DFT results

orthorhombic lithium superoxide by r2SCAN meta-GGA => maximum on-site magnetic moment 0.28 μ_B, saturation magnetic polarisation J$_{s}$ 0.00 T, energy of the lowest non-ferromagnetic order relative to the ferromagnetic state -21 meV per magnetic atom
Nb$_{2}$PdTe$_{6}$ in P-31m, No. 162 by r2SCAN+rVV10 (remark: the magnetic order is undecided) => maximum on-site magnetic moment 0.49 μ_B, saturation magnetic polarisation J$_{s}$ 0.06 T, absolute value of the spin polarization at E$_{F}$ 32 %, energy of the lowest non-ferromagnetic order relative to the ferromagnetic state 0.5 meV per magnetic atom
CrSiS$_{3}$ in P-1, No. 2 by r2SCAN+rVV10 => maximum on-site magnetic moment 3.32 μ_B, saturation magnetic polarisation J$_{s}$ 0.00 T, energy of the lowest non-ferromagnetic order relative to the ferromagnetic state -31 meV per magnetic atom
Zn$_{2}$NiO$_{4}$ in Imma, No. 74 by r2SCAN+U => maximum on-site magnetic moment 0.60 μ_B, saturation magnetic polarisation J$_{s}$ 0.00 T, absolute value of the spin polarization at E$_{F}$ 88 %, energy of the lowest non-ferromagnetic order relative to the ferromagnetic state 14 meV per magnetic atom
Mg$_{16}$Cr$_{3}$S$_{19}$ in R3, No. 146 by r2SCAN meta-GGA (remark: the magnetic order is undecided) => maximum on-site magnetic moment 3.53 μ_B, saturation magnetic polarisation J$_{s}$ 0.21 T, energy of the lowest non-ferromagnetic order relative to the ferromagnetic state 0.0 meV per magnetic atom
Sr3Cr2Si3O12 in Ia-3d by r2SCAN+U => maximum on-site magnetic moment 2.48 μ_B, saturation magnetic polarisation J$_{s}$ 0.00 T, energy of the lowest non-ferromagnetic order relative to the ferromagnetic state -1 meV per magnetic atom
elpasolite-type K2LiFeF6 in Fm-3m by r2SCAN meta-GGA => maximum on-site magnetic moment 4.02 μ_B, saturation magnetic polarisation J$_{s}$ 0.00 T, energy of the lowest non-ferromagnetic order relative to the ferromagnetic state -2 meV per magnetic atom
Pb$_{3}$BiNiNb$_{3}$O$_{13}$ in Cc, No. 9 by r2SCAN meta-GGA => maximum on-site magnetic moment 1.64 μ_B
AlTi$_{3}$Mo$_{2}$N$_{3}$ in P4/mmm, No. 123 by r2SCAN meta-GGA => maximum on-site magnetic moment 0.35 μ_B, saturation magnetic polarisation J$_{s}$ 0.00 T, absolute value of the spin polarization at E$_{F}$ 0.00 %, energy of the lowest non-ferromagnetic order relative to the ferromagnetic state -8 meV per magnetic atom
Fe2Co7Si3 in Immm by r2SCAN meta-GGA => maximum on-site magnetic moment 3.00 μ_B, saturation magnetic polarisation J$_{s}$ 1.36 T, absolute value of the spin polarization at E$_{F}$ 61 %, energy of the lowest non-ferromagnetic order relative to the ferromagnetic state 109 meV per magnetic atom
Rb$_{2}$LiFeF$_{6}$ in Fm-3m, No. 225 by r2SCAN meta-GGA => maximum on-site magnetic moment 4.03 μ_B, saturation magnetic polarisation J$_{s}$ 0.00 T, energy of the lowest non-ferromagnetic order relative to the ferromagnetic state -2 meV per magnetic atom
nickel(II) niobate (NiNb$_{2}$O$_{6}$) in P2$_{1}$/c, No. 14 by r2SCAN+U => maximum on-site magnetic moment 1.70 μ_B, saturation magnetic polarisation J$_{s}$ 0.00 T, energy of the lowest non-ferromagnetic order relative to the ferromagnetic state -4 meV per magnetic atom